Formula  Symmetry  Theory  N(E) within ~0.2 eV of EF [states/eV per atom]
VMo4  C2/m  rMS-RPBEl  0.517